First-principles data

InAl₄P₃As₂ [No. 160], at 3 gigapascals by DFT (PBEsol) -> minimum optical phonon frequency ω_min at the Γ point (imaginary modes negative) 44.01 cm^-1, average high-frequency dielectric constant 9.133, long-wavelength index of refraction (isotropic average) 3.022, refractive index difference ne − no 0.022